Relaxed structures from a DFT study of Zr on Mo's site beside O on S's site in free-standing monolayer 2H-MoS2

They can include metastable forms and reference structures, such as a clean host or a free molecule. Learned potentials proposed many of the starting structures, and made any amorphous part.

A slab (Mo35OS71Zr, charge +1, net moment 1 μB), relaxed in rev-vdW-DF2:
108
Lattice="19.0201 0 0 -9.5101 16.4719 0 0 0 19" pbc="T T F"
S 0.001 1.958 7.809
S 3.166 1.838 8.012
S 6.346 1.84 8.041
S 9.51 1.838 8.047
S 12.674 1.84 8.041
S 15.854 1.838 8.012
S -1.614 4.64 7.969
S 1.615 4.641 7.968
S 4.77 4.581 8.029
S 7.928 4.581 8.047
S 11.091 4.581 8.047
S 14.25 4.58 8.028
S -3.18 7.342 8.019
S 3.18 7.342 8.02
S 6.348 7.325 8.043
S 12.672 7.325 8.043
S 0 7.363 7.995
S -4.748 10.058 8.039
S -1.586 10.08 8.027
S 1.586 10.08 8.027
S 4.748 10.058 8.04
S -3.15 12.807 8.037
S 0 12.814 8.035
S 3.15 12.807 8.037
S -7.833 15.505 8.042
S -4.699 15.542 8.033
S 4.699 15.543 8.034
S 7.834 15.506 8.042
S -1.571 15.561 8.04
S 1.571 15.56 8.039
S 9.51 7.32 8.051
S 7.926 10.064 8.053
S 11.094 10.064 8.053
S -6.307 12.778 8.053
S 6.307 12.778 8.053
S 9.51 12.816 8.066
Mo -1.536 2.812 9.494
Mo 1.535 2.813 9.494
Mo 0 5.518 9.539
Mo 6.363 0.008 9.609
Mo 9.51 0.005 9.614
Mo 12.657 0.008 9.608
Zr 0.001 0.114 9.624
Mo 4.734 2.748 9.594
Mo 14.286 2.748 9.594
Mo 7.924 2.753 9.616
Mo 11.096 2.753 9.616
Mo -3.175 5.508 9.58
Mo 3.175 5.508 9.58
Mo 6.339 5.496 9.61
Mo 9.51 5.492 9.62
Mo 12.681 5.496 9.61
Mo -4.751 8.233 9.607
Mo -1.583 8.246 9.586
Mo 1.583 8.246 9.586
Mo 4.752 8.233 9.608
Mo 7.926 8.235 9.62
Mo 11.094 8.235 9.62
Mo -6.324 10.959 9.618
Mo -3.163 10.979 9.608
Mo 0 10.983 9.602
Mo 3.163 10.98 9.608
Mo 6.324 10.959 9.618
Mo 9.51 10.984 9.624
Mo -7.877 13.695 9.621
Mo -4.724 13.716 9.612
Mo -1.575 13.727 9.61
Mo 1.574 13.727 9.61
Mo 4.723 13.716 9.612
Mo 7.878 13.697 9.621
Mo -6.277 16.456 9.593
Mo 6.279 16.457 9.593
O 0 1.967 10.555
S 3.081 1.855 11.117
S 15.938 1.855 11.117
S -1.561 4.583 11.112
S 1.561 4.584 11.113
S 0 7.318 11.143
S 6.324 1.842 11.174
S 9.51 1.836 11.185
S 12.696 1.842 11.174
S 4.739 4.577 11.163
S 7.919 4.58 11.186
S 11.101 4.58 11.186
S 14.281 4.577 11.162
S -3.157 7.321 11.164
S 3.157 7.321 11.164
S 6.335 7.32 11.184
S 9.51 7.319 11.191
S 12.685 7.32 11.184
S -4.737 10.051 11.184
S -1.579 10.061 11.17
S 1.579 10.061 11.171
S 4.737 10.051 11.184
S 7.92 10.062 11.19
S 11.1 10.063 11.19
S -6.298 12.779 11.183
S -3.148 12.804 11.184
S 0 12.805 11.18
S 3.148 12.804 11.184
S 6.298 12.78 11.182
S 9.51 12.819 11.181
S -7.818 15.524 11.177
S 7.819 15.524 11.177
S -4.708 15.555 11.177
S -1.575 15.559 11.183
S 1.575 15.559 11.183
S 4.708 15.555 11.176

A slab (Mo35OS71Zr), relaxed in rev-vdW-DF2:
108
Lattice="19.0201 0 0 -9.5101 16.4719 0 0 0 19" pbc="T T F"
S 0 1.957 7.808
S 3.173 1.837 8.015
S 6.345 1.838 8.045
S 12.676 1.838 8.045
S 15.847 1.837 8.015
S -1.612 4.632 7.98
S 1.612 4.632 7.98
S 4.768 4.584 8.032
S 14.252 4.583 8.032
S -3.179 7.34 8.026
S 3.179 7.34 8.025
S 6.346 7.324 8.048
S 12.675 7.324 8.049
S 0 7.361 8.002
S -4.747 10.059 8.044
S -1.584 10.077 8.032
S 1.584 10.077 8.032
S 4.747 10.059 8.044
S -3.151 12.805 8.041
S 0 12.814 8.04
S 3.15 12.805 8.04
S -7.831 15.5 8.039
S -4.699 15.545 8.037
S 4.699 15.545 8.037
S 7.831 15.5 8.039
S -1.568 15.558 8.042
S 1.568 15.558 8.042
S 9.51 1.839 8.052
S 7.929 4.58 8.051
S 11.091 4.58 8.051
S 9.51 7.322 8.055
S 7.927 10.065 8.057
S 11.093 10.065 8.057
S -6.302 12.777 8.053
S 6.302 12.776 8.052
S 9.51 12.822 8.068
Mo -1.534 2.795 9.499
Mo 1.534 2.795 9.498
Mo 0 5.52 9.546
Mo 6.367 0.004 9.61
Mo 9.51 0.005 9.617
Mo 12.653 0.003 9.61
Zr 0 0.109 9.611
Mo 4.736 2.752 9.597
Mo 7.923 2.752 9.618
Mo 11.098 2.752 9.618
Mo 14.284 2.752 9.597
Mo -3.174 5.508 9.585
Mo 3.174 5.508 9.585
Mo 6.34 5.494 9.613
Mo 9.51 5.493 9.622
Mo 12.681 5.494 9.613
Mo -4.751 8.234 9.611
Mo -1.583 8.244 9.592
Mo 1.584 8.244 9.592
Mo 4.751 8.234 9.611
Mo 7.925 8.236 9.623
Mo 11.095 8.236 9.623
Mo -6.324 10.96 9.62
Mo -3.161 10.978 9.611
Mo 0 10.983 9.606
Mo 3.161 10.978 9.611
Mo 6.324 10.96 9.62
Mo 9.51 10.988 9.625
Mo -7.87 13.696 9.619
Mo -4.723 13.716 9.613
Mo -1.576 13.726 9.613
Mo 1.576 13.726 9.613
Mo 4.723 13.716 9.613
Mo 7.87 13.696 9.619
Mo -6.281 16.463 9.592
Mo 6.281 16.463 9.592
O 0 1.963 10.557
S 3.09 1.852 11.12
S 15.93 1.851 11.121
S -1.56 4.574 11.113
S 1.56 4.574 11.113
S 0 7.318 11.149
S 6.323 1.839 11.174
S 9.51 1.837 11.185
S 12.697 1.839 11.174
S 4.738 4.579 11.166
S 7.92 4.579 11.187
S 11.1 4.579 11.187
S 14.282 4.579 11.166
S -3.158 7.32 11.168
S 3.158 7.32 11.168
S 6.334 7.319 11.185
S 9.51 7.321 11.192
S 12.687 7.319 11.185
S -4.737 10.053 11.186
S -1.578 10.06 11.174
S 1.578 10.06 11.174
S 4.737 10.053 11.186
S 7.922 10.065 11.19
S 11.098 10.065 11.19
S -6.296 12.781 11.184
S -3.149 12.804 11.186
S 0 12.807 11.182
S 3.149 12.804 11.185
S 6.295 12.78 11.184
S 9.51 12.828 11.177
S -7.822 15.524 11.171
S 7.821 15.524 11.171
S -4.71 15.558 11.174
S -1.573 15.558 11.186
S 1.573 15.557 11.185
S 4.71 15.558 11.174

A slab (Mo35OS71Zr, charge -1, net moment 1 μB), relaxed in rev-vdW-DF2:
108
Lattice="19.0201 0 0 -9.5101 16.4719 0 0 0 19" pbc="T T F"
S 0 1.946 7.805
S 3.17 1.837 8.013
S 6.342 1.836 8.047
S 12.678 1.836 8.048
S 15.85 1.837 8.013
S -1.608 4.623 7.982
S 1.608 4.623 7.982
S 4.764 4.583 8.036
S 14.256 4.583 8.037
S -3.176 7.337 8.033
S 3.176 7.337 8.032
S 0 7.356 8.01
S -1.584 10.076 8.039
S 1.584 10.076 8.039
S 4.747 10.061 8.05
S -3.155 12.806 8.046
S 0 12.813 8.045
S 3.155 12.806 8.046
S 6.31 12.783 8.05
S -7.839 15.499 8.009
S -4.711 15.545 8.034
S 4.711 15.545 8.035
S 7.839 15.499 8.01
S -1.572 15.556 8.046
S 1.572 15.556 8.047
S 9.51 1.836 8.056
S 7.928 4.579 8.057
S 11.093 4.579 8.057
S 6.343 7.324 8.055
S 9.51 7.323 8.062
S 12.677 7.324 8.055
S -4.747 10.061 8.05
S 7.925 10.066 8.061
S 11.095 10.066 8.061
S -6.31 12.783 8.05
S 9.51 12.817 8.065
Mo -1.532 2.783 9.501
Mo 1.532 2.783 9.501
Mo 6.358 0 9.611
Mo 9.51 0.001 9.62
Mo 12.662 0 9.612
Zr 0 0.1 9.584
Mo 7.921 2.749 9.621
Mo 11.099 2.749 9.622
Mo 4.736 2.752 9.598
Mo 14.284 2.752 9.598
Mo -3.168 5.503 9.59
Mo 0 5.512 9.553
Mo 3.168 5.504 9.59
Mo 6.337 5.493 9.618
Mo 9.51 5.492 9.627
Mo 12.683 5.493 9.618
Mo -4.748 8.235 9.617
Mo -1.583 8.242 9.598
Mo 1.583 8.242 9.598
Mo 4.748 8.235 9.617
Mo 7.923 8.236 9.628
Mo 11.097 8.237 9.628
Mo -6.324 10.967 9.624
Mo -3.161 10.979 9.617
Mo 0 10.983 9.612
Mo 3.161 10.979 9.617
Mo 6.324 10.967 9.624
Mo 9.51 10.985 9.627
Mo -7.882 13.699 9.615
Mo -4.731 13.719 9.614
Mo -1.578 13.725 9.617
Mo 1.578 13.725 9.617
Mo 4.731 13.719 9.614
Mo 7.882 13.699 9.615
Mo -6.296 16.466 9.586
Mo 6.296 16.467 9.586
O 0 1.957 10.576
S 3.087 1.847 11.12
S 15.933 1.848 11.121
S -1.557 4.562 11.123
S 1.557 4.562 11.122
S 6.318 1.836 11.176
S 9.51 1.834 11.187
S 12.702 1.836 11.176
S 4.735 4.575 11.169
S 7.918 4.576 11.19
S 11.102 4.576 11.19
S 14.285 4.575 11.169
S -3.156 7.316 11.173
S 0 7.312 11.154
S 3.156 7.316 11.173
S 6.332 7.319 11.189
S 9.51 7.321 11.195
S 12.688 7.319 11.189
S -4.74 10.058 11.19
S -1.578 10.06 11.179
S 1.578 10.06 11.179
S 4.739 10.057 11.19
S 7.921 10.068 11.193
S 11.099 10.068 11.193
S -6.309 12.794 11.187
S -3.156 12.807 11.187
S 0 12.808 11.186
S 3.156 12.807 11.187
S 6.309 12.793 11.187
S 9.51 12.829 11.176
S -7.843 15.535 11.184
S 7.843 15.535 11.184
S -4.731 15.561 11.173
S -1.58 15.557 11.187
S 1.579 15.557 11.187
S 4.731 15.561 11.173

A slab (Mo35OS71Zr, charge -2), relaxed in rev-vdW-DF2:
108
Lattice="19.0201 0 0 -9.5101 16.4719 0 0 0 19" pbc="T T F"
S 0 1.931 7.802
S 3.166 1.838 8.013
S 6.338 1.833 8.049
S 12.682 1.833 8.047
S 15.855 1.838 8.011
S -1.602 4.614 7.986
S 1.603 4.614 7.987
S 4.759 4.583 8.041
S 14.261 4.583 8.039
S -3.173 7.334 8.038
S 3.173 7.334 8.039
S 0 7.351 8.018
S -1.583 10.075 8.044
S 1.583 10.075 8.044
S -6.32 12.791 8.047
S -3.159 12.806 8.049
S 0 12.811 8.049
S 3.159 12.806 8.048
S 6.32 12.791 8.045
S -7.85 15.5 7.977
S -4.724 15.545 8.032
S 4.724 15.545 8.03
S 7.851 15.501 7.977
S -1.576 15.554 8.049
S 1.576 15.554 8.048
S 9.51 1.833 8.059
S 7.925 4.577 8.061
S 11.094 4.578 8.06
S 6.34 7.324 8.059
S 9.51 7.323 8.065
S 12.68 7.325 8.058
S -4.747 10.064 8.053
S 4.747 10.063 8.053
S 7.923 10.066 8.062
S 11.098 10.066 8.062
S 9.51 12.81 8.058
Mo -1.527 2.772 9.505
Mo 1.527 2.772 9.506
Zr 0 0.083 9.558
Mo 7.919 2.745 9.623
Mo 11.101 2.745 9.622
Mo 4.735 2.75 9.599
Mo 14.286 2.75 9.597
Mo -3.162 5.5 9.594
Mo 0 5.507 9.561
Mo 3.162 5.5 9.596
Mo 6.334 5.492 9.622
Mo 9.51 5.491 9.629
Mo 12.686 5.492 9.62
Mo -4.746 8.236 9.62
Mo -1.582 8.242 9.604
Mo 1.582 8.242 9.604
Mo 4.746 8.236 9.621
Mo 7.922 8.237 9.63
Mo 11.098 8.237 9.629
Mo -6.324 10.974 9.624
Mo -3.162 10.98 9.619
Mo 0 10.982 9.616
Mo 3.161 10.98 9.619
Mo 6.324 10.975 9.624
Mo 9.51 10.983 9.625
Mo -7.899 13.702 9.609
Mo -4.739 13.721 9.614
Mo -1.579 13.724 9.619
Mo 1.579 13.724 9.618
Mo 4.739 13.721 9.612
Mo 7.899 13.702 9.608
Mo -6.309 16.468 9.58
Mo -3.16 16.467 9.612
Mo 0 16.47 9.621
Mo 3.16 16.467 9.61
Mo 6.309 16.468 9.578
O 0 1.949 10.595
S 3.084 1.841 11.119
S 15.936 1.841 11.117
S -1.554 4.551 11.131
S 1.554 4.551 11.132
S 6.314 1.831 11.176
S 9.511 1.83 11.187
S 12.707 1.831 11.174
S 4.732 4.571 11.172
S 7.917 4.574 11.191
S 11.104 4.573 11.19
S 14.288 4.571 11.17
S -3.155 7.313 11.177
S 0 7.308 11.159
S 3.155 7.314 11.178
S 6.33 7.32 11.191
S 9.51 7.322 11.196
S 12.69 7.319 11.19
S -4.742 10.062 11.191
S -1.579 10.061 11.183
S 1.579 10.061 11.183
S 4.742 10.063 11.191
S 7.921 10.072 11.192
S 11.099 10.072 11.192
S -6.324 12.807 11.187
S -3.163 12.81 11.187
S 0 12.809 11.187
S 3.163 12.811 11.186
S 6.324 12.807 11.186
S 9.51 12.829 11.173
S -7.868 15.548 11.198
S 7.867 15.548 11.197
S -4.75 15.563 11.172
S -1.584 15.556 11.186
S 1.585 15.556 11.185
S 4.75 15.563 11.169
